Simulation summary

Within r²SCAN, Bi₂AlTi₆ (space group P-62m) is found to have an absorption cross section per particle volume (C_abs/V) for a small sphere immersed in water, 400 to 700 nm of 15 μm²/μm³ and an absorption cross section per particle volume (C_abs/V) for a small sphere immersed in water, 700 to 1350 nm of 4.4 μm²/μm³.
Within r²SCAN, Cu₄Ni₂Sr₃P₆ (space group Immm) is found to have an absorption cross section per particle volume (C_abs/V) for a small sphere immersed in water, 400 to 700 nm of 23 μm²/μm³ and an absorption cross section per particle volume (C_abs/V) for a small sphere immersed in water, 700 to 1350 nm of 10 μm²/μm³.
Within r2SCAN+rVV10, La6PtSe3S2 (space group C2/m) is found to have an absorption cross section per particle volume (C_abs/V) for a small sphere immersed in water, 400 to 700 nm of 22 μm²/μm³ and an absorption cross section per particle volume (C_abs/V) for a small sphere immersed in water, 700 to 1350 nm of 15 μm²/μm³.
CrMo₄Nb (space group P4/mmm) was studied in r²SCAN, where its absorption cross section per particle volume (C_abs/V) for a small sphere immersed in water, 400 to 700 nm equals 9.5 μm²/μm³ and its absorption cross section per particle volume (C_abs/V) for a small sphere immersed in water, 700 to 1350 nm equals 3.0 μm²/μm³.
Within r²SCAN, Sn₂InLa (space group P4/mmm) is found to have an absorption cross section per particle volume (C_abs/V) for a small sphere immersed in water, 400 to 700 nm of 15 μm²/μm³ and an absorption cross section per particle volume (C_abs/V) for a small sphere immersed in water, 700 to 1350 nm of 2.7 μm²/μm³.
Pt₄PdMgAs (space group P4/mmm) was studied in r²SCAN, where its absorption cross section per particle volume (C_abs/V) for a small sphere immersed in water, 400 to 700 nm equals 12 μm²/μm³ and its absorption cross section per particle volume (C_abs/V) for a small sphere immersed in water, 700 to 1350 nm equals 3.5 μm²/μm³.
Ga₂In (space group Cmmm) was studied in r²SCAN, where its absorption cross section per particle volume (C_abs/V) for a small sphere immersed in water, 400 to 700 nm equals 2.7 μm²/μm³ and its absorption cross section per particle volume (C_abs/V) for a small sphere immersed in water, 700 to 1350 nm equals 0.84 μm²/μm³.
Ga₂BaSi₂ (space group Cmcm) was studied in r²SCAN, where its absorption cross section per particle volume (C_abs/V) for a small sphere immersed in water, 400 to 700 nm equals 7.4 μm²/μm³ and its absorption cross section per particle volume (C_abs/V) for a small sphere immersed in water, 700 to 1350 nm equals 2.8 μm²/μm³.
Within r²SCAN, Cu₂La₂GeSi (space group P-6m2) is found to have an absorption cross section per particle volume (C_abs/V) for a small sphere immersed in water, 400 to 700 nm of 15 μm²/μm³ and an absorption cross section per particle volume (C_abs/V) for a small sphere immersed in water, 700 to 1350 nm of 5.8 μm²/μm³.
Within r²SCAN, Ru₃Zr₂Sc (space group P4/mmm) is found to have an absorption cross section per particle volume (C_abs/V) for a small sphere immersed in water, 400 to 700 nm of 11 μm²/μm³ and an absorption cross section per particle volume (C_abs/V) for a small sphere immersed in water, 700 to 1350 nm of 5.4 μm²/μm³.
Within r²SCAN, Sc5RuRh4 (space group P4/mmm) is found to have an absorption cross section per particle volume (C_abs/V) for a small sphere immersed in water, 400 to 700 nm of 21 μm²/μm³ and an absorption cross section per particle volume (C_abs/V) for a small sphere immersed in water, 700 to 1350 nm of 5.3 μm²/μm³.
Within r²SCAN, InRh₆La₁₂ (space group Im-3) is found to have an absorption cross section per particle volume (C_abs/V) for a small sphere immersed in water, 400 to 700 nm of 18 μm²/μm³ and an absorption cross section per particle volume (C_abs/V) for a small sphere immersed in water, 700 to 1350 nm of 4.7 μm²/μm³.
Within r²SCAN, PdCoSc₂C (space group P4/mmm) is found to have an absorption cross section per particle volume (C_abs/V) for a small sphere immersed in water, 400 to 700 nm of 20 μm²/μm³ and an absorption cross section per particle volume (C_abs/V) for a small sphere immersed in water, 700 to 1350 nm of 8.1 μm²/μm³.
Within r²SCAN, Zn₂CuIr (space group I4/mmm) is found to have an absorption cross section per particle volume (C_abs/V) for a small sphere immersed in water, 400 to 700 nm of 20 μm²/μm³ and an absorption cross section per particle volume (C_abs/V) for a small sphere immersed in water, 700 to 1350 nm of 4.7 μm²/μm³.
AlGaY₂C (space group P4/mmm) was studied in r²SCAN, where its absorption cross section per particle volume (C_abs/V) for a small sphere immersed in water, 400 to 700 nm equals 16 μm²/μm³ and its absorption cross section per particle volume (C_abs/V) for a small sphere immersed in water, 700 to 1350 nm equals 3.7 μm²/μm³.
BiTeO₄ (space group C2/c) was studied in r²SCAN, where its absorption cross section per particle volume (C_abs/V) for a small sphere immersed in water, 400 to 700 nm equals 5.0 μm²/μm³ and its absorption cross section per particle volume (C_abs/V) for a small sphere immersed in water, 700 to 1350 nm equals 16 μm²/μm³.
Within r2SCAN+rVV10, Bi₄InMg₅ (space group C2/m) is found to have an absorption cross section per particle volume (C_abs/V) for a small sphere immersed in water, 400 to 700 nm of 10 μm²/μm³ and an absorption cross section per particle volume (C_abs/V) for a small sphere immersed in water, 700 to 1350 nm of 2.6 μm²/μm³.
Au₂Pd₈Se (space group Imm2) was studied in r²SCAN, where its absorption cross section per particle volume (C_abs/V) for a small sphere immersed in water, 400 to 700 nm equals 18 μm²/μm³ and its absorption cross section per particle volume (C_abs/V) for a small sphere immersed in water, 700 to 1350 nm equals 4.2 μm²/μm³.
Within r²SCAN, GaIr₄Sc₅ (space group P4/mmm) is found to have an absorption cross section per particle volume (C_abs/V) for a small sphere immersed in water, 400 to 700 nm of 20 μm²/μm³ and an absorption cross section per particle volume (C_abs/V) for a small sphere immersed in water, 700 to 1350 nm of 4.2 μm²/μm³.
In₃Cu₂Mg₄ (space group C2/m) was studied in r²SCAN, where its absorption cross section per particle volume (C_abs/V) for a small sphere immersed in water, 400 to 700 nm equals 9.3 μm²/μm³ and its absorption cross section per particle volume (C_abs/V) for a small sphere immersed in water, 700 to 1350 nm equals 3.3 μm²/μm³.
Within r²SCAN, Ba3Nb2O5S2 (space group I4/mmm) is found to have an absorption cross section per particle volume (C_abs/V) for a small sphere immersed in water, 400 to 700 nm of 3.4 μm²/μm³ and an absorption cross section per particle volume (C_abs/V) for a small sphere immersed in water, 700 to 1350 nm of 29 μm²/μm³.
Ru₂MnV₃ (space group P4/mmm) was studied in r²SCAN, where its absorption cross section per particle volume (C_abs/V) for a small sphere immersed in water, 400 to 700 nm equals 8.3 μm²/μm³ and its absorption cross section per particle volume (C_abs/V) for a small sphere immersed in water, 700 to 1350 nm equals 4.4 μm²/μm³.
Within r²SCAN, tetragonal YC₂ (space group I4/mmm) is found to have an absorption cross section per particle volume (C_abs/V) for a small sphere immersed in water, 400 to 700 nm of 81 μm²/μm³ and an absorption cross section per particle volume (C_abs/V) for a small sphere immersed in water, 700 to 1350 nm of 1.3 μm²/μm³.
Al₂Ba₃Sb₄ (space group C2/m) was studied in r2SCAN+rVV10, where its absorption cross section per particle volume (C_abs/V) for a small sphere immersed in water, 400 to 700 nm equals 8.1 μm²/μm³ and its absorption cross section per particle volume (C_abs/V) for a small sphere immersed in water, 700 to 1350 nm equals 1.7 μm²/μm³.